Computed values

HISS predicts that As on O's site in wurtzite ZnO (P63mc) (net spin 1 μB at charge 0 and 0 μB at charge -1) (remark: this method missed its lab check) has an E(0/-) - E_VBM of 2.51 eV and an E_CBM - E(0/-) of 0.95 eV. As measured, ZnO (P63mc) has a defect level above the valence band of 115 meV (for As, As-related acceptor, shallower of two, photoluminescence) and a defect level above the valence band of 0.12 eV (for As, acceptor, activation energy).
r2SCAN meta-GGA predicts that the boron-vacancy pair (B_Si–V_N) in β-Si3N4 (3-coordinate N site, mean N–Si bond length 1.73 Å, spin-only moments 1 μB (charge -1) and 0 μB (charge -2)) (remark: one charge is never the lowest (negative U); the pair isn't bound at some charges; this method missed its lab check) has an E(-/2-) - E_VBM of 3.90 eV and an E_CBM - E(-/2-) of 1.08 eV.
DD-RSH-CAM predicts that interstitial Pt in alpha-Ga2O3 (R-3c) (remark: a lower state may be missing; spin-orbit coupling matters here, and is left out; less sure for a partly filled d or f shell; the host's gap may be too wide; this method missed its lab check) has an E(2+/0) - E_VBM of 4.28 eV and an E_CBM - E(2+/0) of 1.62 eV.
r2SCAN+rVV10 on r2SCAN geometries gives interstitial Ti in amorphous Si2N2O (most stable site in each amorphous cell, cell-averaged) (remark: not checked against measurements; a learned potential made the glass; the guest binds to a flaw of the glass in some cells; inside a band) an E(3+/2+) - E_VBM of -0.57 eV.
HSE06 hybrid DFT gives the magnesium-vacancy pair (Mg_In–V_In) in bixbyite In2O3 (Ia-3) (6-fold O-coordinated In site (mean distance 2.18 Å) and 6-fold O-coordinated In site (mean distance 2.19 Å), total magnetic moment 3 μB for q = +1 and 2 μB for q = 0) (remark: the same atoms are lower as another defect) an E(+/0) - E_VBM of 0.74 eV and an E_CBM - E(+/0) of 1.87 eV.
HISS predicts that the beryllium-magnesium pair (Be_Ga–Mg_Ga) in alpha-GaN (total magnetization (μB): 1 for q = +1, 0 for q = 0) (remark: one charge is never the lowest (negative U); the spin is unsure; this method missed its lab check) has an E(+/0) - E_VBM of 0.85 eV and an E_CBM - E(+/0) of 3.21 eV.
r2SCAN meta-GGA predicts that selenium substituting for oxygen (Se_O) in monoclinic ZrO2 (P21/c) (on O bonded to 3 Zr at 2.09 Å on average, magnetization 0 μB per cell at charge +4 and 1 μB per cell at charge +3, not the lowest-energy form at charge +4) (remark: it has rearranged away from the named sites; one charge is never the lowest (negative U); this method missed its lab check) has an E(4+/3+) - E_VBM of 1.19 eV and an E_CBM - E(4+/3+) of 2.96 eV.
r2SCAN with HSE06 band edges predicts that platinum substituting for zirconium (Pt_Zr) in ZrHfO4 (P21) (alloy with ordered site occupancies) (remark: spin-orbit coupling matters here, and is left out; less sure for a partly filled d or f shell; the host's gap may be too narrow) has an E(2-/4-) - E_VBM of 3.98 eV and an E_CBM - E(2-/4-) of 1.73 eV.
HISS predicts that Si on Al's site next to interstitial H in α-Al2O3 (R-3c) (net spin 0 μB at charge +2 and 1 μB at charge +1) (remark: it has rearranged away from the named sites; one charge is never the lowest (negative U); the pair isn't bound at some charges; this method missed its lab check) has an E(2+/+) - E_VBM of 6.54 eV and an E_CBM - E(2+/+) of 2.91 eV.
r2SCAN+rVV10 with HSE06 band edges gives interstitial O in Ge4SeS3 (P-1) (an ordered alloy) (remark: a lower state may be missing) an E(0/2-) - E_VBM of 1.03 eV and an E_CBM - E(0/2-) of 0.59 eV.
HSE06 hybrid DFT predicts that Sn_W+V_Se defect complex in free-standing 2H-WSe2 single layer (remark: a charge is only barely stable; such values missed their lab check) has an E(+/0) - E_VBM of 0.13 eV, an E_CBM - E(+/0) of 1.94 eV and a (+1/0) transition level referenced to vacuum of -5.34 eV.
HSE06 hybrid DFT predicts that silver substituting for silicon (Ag_Si) in zincblende SiGe (F-43m) (ordered alloy, total magnetic moment 2 μB for q = +1 and 1 μB for q = 0) (remark: the spin is unsure) has an E(+/0) - E_VBM of 0.18 eV and an E_CBM - E(+/0) of 0.91 eV.
r2SCAN with HSE06 band edges predicts that platinum substituting for hafnium (Pt_Hf) in HfSiO4 (I41/amd) (remark: spin-orbit coupling matters here, and is left out; less sure for a partly filled d or f shell; the host's gap may be too narrow) has an E(0/-) - E_VBM of 2.89 eV, an E_CBM - E(0/-) of 4.36 eV, an E(-/2-) - E_VBM of 4.03 eV and an E_CBM - E(-/2-) of 3.22 eV.
HSE06 hybrid DFT predicts that an Er-on-Ge substitution in argutite (GeO2) (remark: the host's gap may be too narrow; not checked against measurements; 4f levels left out) has an E(0/-) - E_VBM of 0.31 eV and an E_CBM - E(0/-) of 3.46 eV.
HISS predicts that the titanium-nitrogen pair (Ti_Hf–N_i) in monoclinic HfO2 (total magnetization (μB): 1 for q = +2, 0 for q = +1) (remark: this method missed its lab check) has an E(2+/+) - E_VBM of 2.54 eV and an E_CBM - E(2+/+) of 4.03 eV.
rev-vdW-DF2 gives Cr atom adsorbed on the surface of a freestanding 1T-PtSe2 monolayer (remark: the same atoms are lower as another defect; such values missed their lab check) an E(+/0) - E_VBM of 0.49 eV, an E_CBM - E(+/0) of 0.82 eV, a (+1/0) transition level referenced to vacuum of -5.37 eV, an E(0/-) - E_VBM of 1.06 eV, an E_CBM - E(0/-) of 0.25 eV and a (0/-1) transition level referenced to vacuum of -4.80 eV.
DD-r2SCAN gives the zinc-vacancy pair (Zn_Al–V_N) in 2H-AlN (total magnetization (μB): 0 for q = 0, 1 for q = -1) an E(0/-) - E_VBM of 5.38 eV and an E_CBM - E(0/-) of 1.27 eV.
r2SCAN with HSE06 band edges predicts that iridium substituting for gallium (Ir_Ga) in zincblende GaP (F-43m) (remark: spin-orbit coupling matters here, and is left out; less sure for a partly filled d or f shell) has an E(+/0) - E_VBM of 0.63 eV, an E_CBM - E(+/0) of 1.63 eV, an E(0/-) - E_VBM of 1.35 eV, an E_CBM - E(0/-) of 0.90 eV, an E(-/2-) - E_VBM of 1.77 eV and an E_CBM - E(-/2-) of 0.48 eV.
HSE06 hybrid DFT gives an interstitial chlorine atom (Cl_i) in tetragonal TiPbO3 (remark: a lower state may be missing; the guest may have taken a host atom's site; a charge may not be stable; the host's gap is unsure; this method missed its lab check) an E(3+/+) - E_VBM of 0.05 eV and an E_CBM - E(3+/+) of 3.07 eV.
HSE06 hybrid DFT gives Ni on La's site in hexagonal La2O3 (P-3m1) (net spin 1 μB at charge -2 and 0 μB at charge -3) (remark: it has rearranged away from the named sites) an E(2-/3-) - E_VBM of 4.48 eV and an E_CBM - E(2-/3-) of 0.76 eV.
r2SCAN meta-GGA predicts that Bi on Si's site next to Bi on Si's site in diamond cubic Si (Fd-3m) (net spin 1 μB at charge +1 and 0 μB at charge 0) (remark: one charge is never the lowest (negative U); it has rearranged away from the named sites; the pair isn't bound at some charges; this method missed its lab check) has an E(+/0) - E_VBM of 0.63 eV and an E_CBM - E(+/0) of 0.14 eV.
DD-r2SCAN predicts that Ge on Si's site next to a vacancy of O in alpha-quartz SiO2 (P3221) (net spin 1 μB at charge +1 and 0 μB at charge 0, in a metastable form at charge 0) (remark: one charge is never the lowest (negative U)) has an E(+/0) - E_VBM of 5.33 eV and an E_CBM - E(+/0) of 5.25 eV.
G0W0@r2SCAN + r2SCAN relaxation energies predicts that interstitial Ta in wurtzite BeO (P63mc) (remark: a lower state may be missing; not converged with the cell's size; spin-orbit coupling matters here, and is left out; less sure for a partly filled d or f shell; a charge may not be stable; an unsure finite-size correction; the host's gap may be too narrow; not checked against measurements) has an E(3-/5-) - E_VBM of 10.24 eV.
r2SCAN meta-GGA gives interstitial Co in amorphous Al3O3N (most stable site in each amorphous cell, cell-averaged) (remark: not checked against measurements; a learned potential made the glass) an E(3+/2+) - E_VBM of 0.40 eV, an E(2+/+) - E_VBM of 1.22 eV, an E(+/0) - E_VBM of 2.97 eV and an E(0/-) - E_VBM of 3.55 eV.